r2SCAN+rVV10, without spin-orbit coupling, averaged at 300 K, over all directions predicts that Al2TeS5 (space group P1, #1) has a mean hole mass of 3.07 mₑ.